interstitial hydrogen near the interface between GeO2 and Ge(001), amorphous GeO2 layer, 5.0 Å away from interface 1, bonded to 1 oxygen atom(s) when the charge is +1 and 1 when it is -1; HISS (remark: one site in one model; a metastable level in HSE06; includes a wider rearrangement of the stack; the H stays a proton, with its electrons on the stack's own atoms; not converged with the cell's size; the same calculation in HSE06 missed its lab check); E(0/-1) − E_V, with E_V of Ge 0.66 eV